[PBEsol] LaIrPtSi₂ (lanthanum iridium platinum silicide) (P4/nmm, tetragonal): lowest zone-center optical phonon frequency (negative if imaginary) = 76.04 cm-1
[PET-OMat-S (machine-learned potential)] Ni-Ag compound NiAg₈ (I4/mmm, tetragonal): lowest zone-center optical phonon frequency (negative if imaginary) = 78.51 cm-1
[PET-MAD-S 1.6 (machine-learned potential)] Hf2RuZn (P4/mmm): lowest zone-center optical phonon frequency (negative if imaginary) = 78.78 cm-1
[rVV10] ZrS₂Br₂ (C2/m, monoclinic): lowest zone-center optical phonon frequency (negative if imaginary) = 60.77 cm-1
[PET-OMat-S (machine-learned potential)] FeAlO₄ (iron aluminum oxide) (I4₁md, tetragonal) (remark: not the ground state): lowest zone-center optical phonon frequency (negative if imaginary) = 81.25 cm-1
[PBEsol] V₂GeO₆ (C2/m, monoclinic): lowest zone-center optical phonon frequency (negative if imaginary) = 120.7 cm-1
[EAM (force field)] Ag-Cu-Al compound Ag₂Cu₄Al (R3m, rhombohedral): lowest zone-center optical phonon frequency (negative if imaginary) = 37.40 cm-1
[PBEsol] Co-Ni-Ga compound Co₅NiGa₆ (Cmmm, orthorhombic): lowest zone-center optical phonon frequency (negative if imaginary) = 101.4 cm-1
[PBEsol] Ca-Pt-Zn compound CaPtZn₃ (Cmcm, orthorhombic): lowest zone-center optical phonon frequency (negative if imaginary) = 45.48 cm-1
[PBEsol] Ta-W compound Ta₂W₅ (R-3m, rhombohedral): lowest zone-center optical phonon frequency (negative if imaginary) = 135.7 cm-1
[PBEsol] LiAuP₂ (lithium gold phosphide) (C2/m, monoclinic): lowest zone-center optical phonon frequency (negative if imaginary) = 97.48 cm-1
[MACE-MPA-0 (machine-learned potential)] Cu8As (I4/mmm): lowest zone-center optical phonon frequency (negative if imaginary) = 107.3 cm-1
[rVV10] Cu₂MoCl₆ (copper molybdenum chloride) (R3, rhombohedral): lowest zone-center optical phonon frequency (negative if imaginary) = 62.72 cm-1
[PET-OMat-S (machine-learned potential)] Nb₂WCrC₂ (niobium tungsten chromium carbide) (P4mm, tetragonal): lowest zone-center optical phonon frequency (negative if imaginary) = 121.6 cm-1
[PBEsol] AgTeSe4 (P2/c): lowest zone-center optical phonon frequency (negative if imaginary) = 17.81 cm-1
[PET-OMAD-S (machine-learned potential)] Ge5Si3C2 (Imm2): lowest zone-center optical phonon frequency (negative if imaginary) = 54.84 cm-1
[LDA] Rh-Ga compound Rh₃Ga (Pm-3m, cubic): lowest zone-center optical phonon frequency (negative if imaginary) = 146.0 cm-1
[Stillinger-Weber (force field)] Cd₄ZnSeTe₄ (R3m, rhombohedral): lowest zone-center optical phonon frequency (negative if imaginary) = 30.35 cm-1
[EAM (force field)] Ti-Ni-Cu compound Ti₂Ni₃Cu (P-3m1, trigonal): lowest zone-center optical phonon frequency (negative if imaginary) = 100.6 cm-1
[PET-MAD-S 1.6+D3(BJ) (machine-learned potential)] In₂TeS (R3m, rhombohedral): lowest zone-center optical phonon frequency (negative if imaginary) = 40.63 cm-1
[PET-OMat-S (machine-learned potential)] TiNbGe (titanium niobium germanide) (P4/nmm, tetragonal): lowest zone-center optical phonon frequency (negative if imaginary) = 94.32 cm-1
[MACE-MPA-0+D3(BJ) (machine-learned potential)] NbTeSeI₂ (C2/m, monoclinic): lowest zone-center optical phonon frequency (negative if imaginary) = 47.54 cm-1
[PBEsol] Ti-V-Fe compound Ti₃VFe₄ (P4/mmm, tetragonal): lowest zone-center optical phonon frequency (negative if imaginary) = 94.15 cm-1
[SevenNet-0 (machine-learned potential)] Ti7Mn2 (C2/m): lowest zone-center optical phonon frequency (negative if imaginary) = 64.96 cm-1